Calculated properties

PET-OMat-S (machine-learned potential) predicts that Ca2 Ge3 Mn4 Pb1 in Amm2 has a min. optical phonon freq. at Γ (imag. as negative) of 63.60 cm⁻¹. WC predicts that Li1 Te2 Y1 in P4/mmm has a N(E) within ~0.2 eV of E<sub>F</sub> of 0.188 states/eV per atom and an avg. Fermi velocity v<sub>F</sub> of 2.642 10⁵ m/s. PBEsol+SOC predicts that Pt1 Zn2 in P-3m1 (on the lattice of PtAu2) has a N(E) within ~0.2 eV of E<sub>F</sub> of 0.483 states/eV per atom and an avg. Fermi velocity v<sub>F</sub> of 7.003 10⁵ m/s. r2SCAN+D3(BJ) predicts that Hf1 S4 Se2 Sn2 in Cm has a unit-cell parameter a of 19.33 Å, a lattice parameter b of 3.698 Å, a unit-cell parameter c of 6.069 Å, a crystallographic density D<sub>x</sub> of 5.375 g/cc, an average nearest-neighbor distance ⟨d<sub>NN</sub>⟩ of 2.571 Å and a lattice parameter β (conventional cell) of 90.68 degrees. PBEsol gives ordered Mg<sub>0.75</sub>Hg<sub>0.25</sub>O in Imm2 a calculated lowest direct band-gap energy E<sub>dir</sub> of 1.009 eV. PET-MAD-S 1.6 (machine-learned potential) gives Al1 Zr2 in I4/mcm a min. optical phonon freq. at Γ (imag. as negative) of 85.33 cm⁻¹. LDA gives ordered Hf<sub>0.5</sub>Zr<sub>0.5</sub>Cu in P4mm a N(E) within ~0.2 eV of E<sub>F</sub> of 0.538 states/eV per atom and an avg. Fermi velocity v<sub>F</sub> of 5.050 10⁵ m/s. r2SCAN gives Pd3 Ru3 Si4 Ta2 in I4/mmm a ΔH<sub>f</sub> of -0.4 eV per atom. PBEsol predicts that Cd1 Sn1 Sr1 Zn2 in Imm2 has a ΔH<sub>f</sub> of -0.3 eV per atom. r2SCAN predicts that rutile GeO<sub>2</sub> in P4<sub>2</sub>/mnm (+1.5% shear strain between [001] and [110]) has an E<sub>strain</sub> of 1.035 meV/atom and a shear stress of 2.375 GPa. r2SCAN+D4 gives Cu2GaBS4 in I-4 a min. optical phonon freq. at Γ (imag. as negative) of 89.52 cm⁻¹, an ε<sub>∞</sub> (isotropic average) of 7.515, a n<sub>∞</sub> (orientational average) of 2.741 and a birefringence n<sub>∥</sub> − n<sub>⊥</sub> relative to the optic axis of -0.013. PBE0 predicts that As1 In1 O4 in Cmcm has a calculated band gap of 4.1 eV.